Computed values

formula & space group & system & theory & d$_{min}$(F–Cd), q = +1 [Å] & displacement of F from the lattice site in charge state +1 [Å] \\
\hline
wurtzite CdSe & P6$_3$mc, No. 186 & F replacing Se (F$_{\mathrm{Se}}$) & HSE & 2.37 & 0.56 \\